{"formula": "gas-phase reaction CrO2Cl2 + HF → CrO2FCl + HCl", "xc": "transition-state theory on r2SCAN-D4//PBE0-D3(BJ)", "remark": "not checked against measurements; the barrier from the reactants' complex may be much higher", "log10(k′/s⁻¹), with k′ the pseudo-first-order rate constant at 100 Pa co-reactant and 200 °C": -3.5, "log10(k′/s⁻¹), with k′ the pseudo-first-order rate constant at 100 Pa co-reactant and 300 °C": -2.4, "log10(k′/s⁻¹), with k′ the pseudo-first-order rate constant at 100 Pa co-reactant and 400 °C": -1.6}
{"formula": "tetragonal (P42/nmc) Hf0.5Zr0.5O2 with Y on 6.25% of the cation sites, Ce on 3.12% of the cation sites and compensating vacancies on 1.56% of the O sites", "case": "stress-free, one quasi-random Zr15Hf14Y2CeO63 cell", "xc": "GGA-PBEsol", "remark": "not checked against measurements", "mean electronic dielectric constant": 5.40}
{"formula": "InGaZnO₄ quenched into the amorphous state at 3 K ps⁻¹", "case": "O atom (neighbours Ga at 1.83 Å (which has 5 O), Zn at 2.03 Å (4 O), In at 2.14 Å (6 O), In at 2.25 Å (5 O); 3.19 Å from the defect) at an O vacancy (charge 0; the missing O was bonded to 2 In and 1 Ga; nearest metals Ga at 1.6 Å, In at 1.8 Å, In at 2.4 Å, Ga at 3.3 Å and Zn at 3.4 Å)", "xc": "LAK ΔSCF on r2SCAN geometries", "remark": "not checked against measurements; a learned potential made the glass", "ΔBE(O 1s) relative to the O mean in the defect-free film [eV]": -0.02}
{"formula": "gas-phase reaction GaCl2(NEt2) → GaHCl2 + EtN=CHMe", "xc": "transition-state theory on PBE0-D3(BJ)", "remark": "not checked against measurements", "decadic logarithm of k∞ in s⁻¹ at a temperature of 200 °C": -4.6, "decadic logarithm of k∞ in s⁻¹ at a temperature of 300 °C": -1.4, "decadic logarithm of k∞ in s⁻¹ at a temperature of 400 °C": 0.8}
{"formula": "O-deficient, La-doped monoclinic Hf₀.₅Zr₀.₅O₂ (P21/c), 6.25% of cation sites holding La and 1.56% of O sites empty for charge neutrality", "case": "epitaxially strained to the (111) plane of the polar phase at +1% biaxial strain, in its own lowest-energy orientation, single Hf₁₅Zr₁₅La₂O₆₃ SQS", "xc": "r2SCAN+rVV10", "Bader charge of La (average) [e]": 2.13, "Bader charge of Hf (average) [e]": 2.71, "Bader charge of Zr (average) [e]": 2.67, "Bader charge of O (average) [e]": -1.35}
{"formula": "coherently strained Ag monolayer on Pt(111)", "xc": "GGA-PBEsol", "remark": "the added element's arrangement is assumed", "d-band center of surface-layer Ag relative to the Fermi level [eV]": -3.89}
{"formula": "reaction AlCpCl2* → AlCpCl* + Cl* on Al/Sc-terminated Al3Sc(111)", "xc": "optB88-vdW//rev-vdW-DF2", "remark": "the same calculation in rev-vdW-DF2 missed its lab check", "transition-state energy relative to the adsorbed reactant [eV]": 0.13, "transition-state energy relative to the gas-phase reactant [eV]": -1.91}
{"formula": "β-Si₃N₄(0001) with 6.0 NH₂/nm² and 6.0 NH/nm²", "case": "band of the antisymmetric Mo-F stretch of F bonded to Mo (2 modes per cell) at the reacting site after the step N-MoF5* + N2H4 → N-MoF4(NHNH2)* + HF (earlier: MoF6 binds at N-H and loses F as HF; one surface proton had also moved), supercell cross-section 1.5 nm²", "xc": "r2SCAN+rVV10", "remark": "the product may have lower forms; less sure, as it couples to atoms that were held", "weight of the assigned motion in the band [%]": 68}
{"formula": "gas-phase reaction ZrCl3(NHiPr) → ZrCl3(NH2) + propene", "xc": "ωB97M(2)//PBE0-D3(BJ)", "remark": "not checked against measurements", "reaction enthalpy ΔHr at T = 298 K [kJ mol⁻¹]": 83.0}
{"formula": "polar o-HfO₂ with 6.25% of the cations replaced by Be and 3.12% of the O sites left vacant as compensation", "case": "fully relaxed (zero stress), one Hf₃₀Be₂O₆₂ SQS realization, single ferroelectric domain, Voigt axes 1 ∥ long lattice vector and 3 ∥ P counted from fluorite", "xc": "GGA-PBEsol", "remark": "not checked against measurements", "piezoelectric stress coefficient e33 [C/m2]": -1.10, "piezoelectric stress coefficient e31 [C/m2]": -1.30, "piezoelectric stress coefficient e32 [C/m2]": -1.16, "piezoelectric stress coefficient e15 [C/m2]": -0.03, "piezoelectric stress coefficient e24 [C/m2]": 0.75}
{"formula": "dissociation of adsorbed Ta(NH₃)Br₄ to adsorbed TaBr₄ and NH₃ on N-terminated ε-TaN(101̄1)", "xc": "harmonic transition-state theory on optB88-vdW//rev-vdW-DF2", "remark": "the same calculation in rev-vdW-DF2 missed its lab check on barriers", "log10 of the forward rate coefficient in s⁻¹ at 200 °C": 0.4, "log10 of the forward rate coefficient in s⁻¹ at 300 °C": 2.7, "log10 of the forward rate coefficient in s⁻¹ at 400 °C": 4.3, "log10 of the site-normalized backward rate constant in s⁻¹ at unit coverages, 300 °C": -6.2}
{"formula": "(101) surface of α-cristobalite SiO₂ with a single-silanol density of 4.9 nm⁻²", "case": "C atom (in a molecule with no bond to the surface; bonded to 2 H and 2 C; one of 2 alike) of intact adsorbed 3-hexyne, coverage = 0.61/nm2", "xc": "PBEsol ΔSCF on r2SCAN+rVV10 geometries", "remark": "not checked against measurements", "core-level C 1s binding-energy shift (relative to C bonded to 2 H and 2 C in gaseous hexyne) [eV]": -0.36}
{"formula": "gas-phase reaction MoOCl4 + Si(OOH)(OSiH3)3 → MoO(OOSi(OSiH3)3)Cl3 + HCl", "case": "second reactant: a molecular model of a hydroperoxide; surface modeled: silica", "xc": "r2SCAN-D4//ωB97X-D3(BJ)", "remark": "not checked against measurements", "H(TS) − H(separated reactants) at 298 K on the singlet (S = 0) surface [kJ mol⁻¹]": -4.3}
{"formula": "gas-phase reaction CoCp(C2H4)2 → CoCp(C2H4) + C2H4", "xc": "CCSD(T)//PBE0-D3(BJ)", "remark": "a large T1 diagnostic", "bond-breaking enthalpy at 298 K [kJ mol⁻¹]": 118.6}
{"formula": "bare NiSi(010), in the setting Pnma, whose b is the shortest axis", "case": "Cl atom (bonded to S, and to Ni of the surface; one of 2 alike) of intact adsorbed SOCl2, coverage 0.89 per nm²", "xc": "RPBE ΔSCF on r2SCAN+rVV10 geometries", "remark": "not checked against measurements; the thin slab distorts; the surface is metastable, as it has a lower form; at best metastable, as a reacted form is lower", "Cl 2p3/2 binding energy plus the adsorbate-free surface's work function minus the 2p3/2 binding energy of Cl bonded to S in gaseous SOCl₂ [eV]": -3.66}
{"formula": "dissociation of SiCl₄* into SiCl₃* and Cl* on the Si-terminated TiSi(210) surface (lattice parameters b < c < a)", "xc": "optB88-vdW//rev-vdW-DF2", "remark": "the same calculation in rev-vdW-DF2 missed its lab check", "transition-state energy relative to the adsorbed reactant [eV]": 0.35, "transition-state energy relative to the gas-phase reactant [eV]": -0.31}
{"formula": "•N≡Si2Al center near the Si₃N₄ interface with polar Al₀.₂₅Ga₀.₇₅N surfaces", "case": "1.2 Å into the amorphous Si3N4 from interface 1, the metal face, (0001), of Al0.25Ga0.75N against Si3N4, total charge 0, reaction: N-H + H′2 → N-H′ + HH′", "xc": "HSE", "remark": "one path at one site in one model; an end point may not be fully relaxed; the path dips below its end; not checked against measurements", "energy of reaction (final minus initial state) [eV]": 0.00}
{"formula": "diamond cubic Si", "case": "substitutional B dopant, energetically preferred configuration in each charge state", "xc": "HSE", "relaxation volume ΔV_rel of the -1 charge state, Fermi energy at the valence band edge [Å3]": -18.3, "relaxation volume at charge -1, Fermi level at the bottom of the conduction band [Å3]": -15.5, "formation energy shift per percent of tensile biaxial (001) strain, q = -1, at EF = EV [meV/%]": 141, "first derivative of the defect formation energy with respect to tensile strain, [110] uniaxial stress, q = -1, Fermi level pinned at the top of the valence band [meV/%]": 66}
{"formula": "Pt2Mo-type VNi₂", "xc": "PBEsol + Boltzmann transport", "remark": "the same calculation in r2SCAN missed its lab check", "phonon-limited electrical resistivity along a at 673 K [μΩ-cm]": 22.0, "ρph along the b axis at 673 K [μΩ-cm]": 30.1, "c-axis phonon-limited resistivity at 673 K [μΩ-cm]": 91.3, "direction-averaged phonon-limited resistivity at 673 K [μΩ-cm]": 33.5}
{"formula": "near-interface N vacancy in Si₃N₄/Si(001)", "case": "2.1 Å into the amorphous Si3N4 from interface 1, total charge +2, reaction: H in the N vacancy → the vacancy + H on a nearby anion", "xc": "HSE06 + transition-state theory with a kT/h prefactor", "remark": "one path at one site in one model; more than one step, with one saddle converged; not checked against measurements", "common logarithm of the forward rate coefficient in s⁻¹, with zero-point correction, at 125 °C": -8.4, "common logarithm of the forward rate coefficient in s⁻¹, with zero-point correction, at 400 °C": 0.5}
{"formula": "amorphous oxide with a metal composition of In:Ga:Zn = 2:1:1", "case": "Ga atom (bonded to 5 O; 3.93 Å from the defect) at an O vacancy (charge 0; the missing O was bonded to 2 In, 1 Ga and 1 Zn; nearest metals Zn at 1.4 Å, In at 2.3 Å, In at 2.4 Å, Ga at 2.4 Å and Zn at 3.5 Å)", "xc": "HSE06 on r2SCAN geometries", "remark": "such values missed their lab check; a learned potential made the glass; it may ionize in a larger cell", "C_Q(⁷¹Ga) [MHz]": 13.5}
{"formula": "gaseous SnCl3Br", "case": "name: bromotrichlorotin", "xc": "binary-encounter-Bethe (BEB) theory on Hartree-Fock orbitals with an ωB97M-V threshold", "remark": "not checked against measurements", "total electron-impact ionization cross section at 12 eV [Å²]": 0.154, "total electron-impact ionization cross section at 15 eV [Å²]": 1.74, "total electron-impact ionization cross section at 20 eV [Å²]": 5.87, "total electron-impact ionization cross section at 30 eV [Å²]": 11.1, "total electron-impact ionization cross section at 50 eV [Å²]": 15.1, "total electron-impact ionization cross section at 70 eV [Å²]": 15.7}
{"formula": "W", "sg": "Im3̄m, no. 229", "case": "Zr substituting for W at the unstable stacking fault for 1/2[111̄] slip on (112)", "xc": "PBEsol on r2SCAN geometries", "remark": "not checked against measurements", "segregation energy at the site closest to the fault plane (negative = bound) [eV]": -0.272}
{"formula": "amorphous oxide with a metal composition of In:Ga:Zn = 4:1:1", "case": "O atom (bonded to 2 In and 1 Ga at 1.92 to 2.07 Å), undefected host, quenched structure no. 4", "xc": "r²SCAN", "remark": "such values missed their lab check; a learned potential made the glass", "¹⁷O NMR quadrupolar coupling parameter C_Q [MHz]": 4.44, "quadrupolar asymmetry parameter ηQ": 0.51}
{"formula": "As dangling bond (backed by one Al, one Ga and one In) with added F near the interface of Al2O3 on As-terminated In0.5Ga0.5As(001)", "case": "at a depth of 1.1 Å in In₀.₅Ga₀.₅As, measured from interface 1 between its upper As-terminated (001) face and Al₂O₃", "xc": "HSE", "remark": "one site in one model; the site was built around H, so may be tight; a lower structure may be missing; the passivant doesn't stay bonded at the defect; the defect moves or rebonds away from this site; not checked against measurements", "binding energy (positive if bound) relative to interstitial F 8.6 Å into the In0.5Ga0.5As (Fermi level at the VBM of In0.5Ga0.5As) [eV]": 2.06, "binding energy (positive if bound) relative to interstitial F 8.6 Å into the In0.5Ga0.5As (Fermi level at mid-gap of In0.5Ga0.5As) [eV]": 2.19, "binding energy (positive if bound) relative to interstitial F 8.6 Å into the In0.5Ga0.5As (Fermi level at the CBM of In0.5Ga0.5As) [eV]": 2.19}
{"formula": "the gas-phase dissociation GaBr3(thf)⁻ (in loosely held pieces) → GaBr2(thf)⁻ (as loosely held pieces) + Br", "case": "thf: tetrahydrofuran", "xc": "ωB97M-V//ωB97X-D3(BJ)", "remark": "not checked against measurements", "dissociation energy (T = 0 K) [eV]": 2.22}
{"formula": "MoO₂Br₂/Mo(321) adsorption system", "xc": "detailed balance with unit sticking on r2SCAN+rVV10//rev-vdW-DF2", "remark": "the same calculation in rev-vdW-DF2 missed its lab check on binding energies; some starts fell apart, so it may be short-lived", "log10(kd/s⁻¹) for desorption at 200 °C": -57.3, "log10(kd/s⁻¹) for desorption at 300 °C": -44.2, "log10(kd/s⁻¹) for desorption at 400 °C": -35.0}
{"formula": "isolated In⁰–Lu⁰ atom pair", "case": "lowest-energy state found, with respect to the isolated atoms", "xc": "scalar-relativistic CCSD(T)", "remark": "not checked against measurements", "V(r = 1.6 Å) [eV]": 23.21, "V(r = 1.8 Å) [eV]": 10.64, "V(r = 2 Å) [eV]": 4.464, "V(r = 2.2 Å) [eV]": 1.261, "V(r = 2.4 Å) [eV]": -0.378, "V(r = 2.6 Å) [eV]": -1.147}
{"formula": "isolated H⁰–C⁰ atom pair", "case": "lowest-energy state found, with respect to the isolated atoms", "xc": "scalar-relativistic Hartree-Fock", "remark": "not checked against measurements", "V(r = 0.25 Å) [eV]": 129.7, "V(r = 0.3 Å) [eV]": 90.46, "V(r = 0.35 Å) [eV]": 63.83, "V(r = 0.4 Å) [eV]": 45.13, "V(r = 0.45 Å) [eV]": 31.76, "V(r = 0.5 Å) [eV]": 22.07}
{"formula": "Cu(100) (clean surface)", "case": "ordered monolayer of the thiol C11H24OS (R-SH → RS* + ½ H2, R = 11-hydroxyundecyl), 2-molecule cell, 4.51 molecules/nm²", "xc": "BEEF-vdW on rev-vdW-DF2 geometries", "remark": "this kind of calculation missed its lab check; without the metal adatoms that real thiolates bind; such changes were mostly too negative", "work function change upon coating [eV]": -1.71}
{"formula": "isolated C⁰–La⁰ atom pair", "case": "lowest electronic state found, interaction energy divided by the bare nuclear Coulomb repulsion", "xc": "scalar-relativistic r2SCAN", "remark": "not checked against measurements; r2SCAN's free La atom has a configuration that isn't the lowest in CCSD(T)", "screening function at an interatomic distance of 1.4 Å": 0.000650, "screening function at an interatomic distance of 1.5 Å": -0.000359, "screening function at an interatomic distance of 1.6 Å": -0.00105}
{"formula": "diffusion of the interstitial C along the Σ3 (112)[1-10] symmetric tilt grain boundary in CsCl-type NiAl", "xc": "RPBE", "remark": "not checked against measurements", "barrier height for diffusive migration along [11̄0] [eV]": 1.08, "barrier height for diffusive migration along [111̄] [eV]": 1.26, "lowest activation energy for migration along the boundary minus that in the bulk [eV]": 0.68, "migration barrier in the easiest direction minus the bulk's, plus the segregation energy [eV]": -0.30}